First-principles data

When Ta4As3P5 (space group P1) is calculated with HSE06 (remark: doubtful: it includes the strain energy of another functional's geometry), the TaAs2–TaP2 mixing energy (C2/m endmembers as reference) is 11.92 meV atom⁻¹.